Computed values

[DD-PBE0] O_i in amorphous InGaZnO4 (remark: a learned potential made the glass; not checked against measurements, and a related check on crystals missed): std. dev. of the charge-state transition level ε(0/-2) over sites = 0.21 eV, standard deviation over sites of the (0/-2) transition level above the valence band maximum = 0.25 eV
[r2SCAN] O-site N in amorphous In-Ga mixed oxide ([In]:[Ga] = 1:1) (remark: a learned potential made the glass; not checked against measurements, and a related check on crystals missed; a single hole may be bound too weakly): std. dev. of the charge-state transition level ε(+1/0) over sites = 0.52 eV, std. dev. of the charge-state transition level ε(0/-1) over sites = 0.34 eV, standard deviation over sites of the (+1/0) transition level above the valence band maximum = 0.55 eV, standard deviation over sites of the (0/-1) transition level above the valence band maximum = 0.31 eV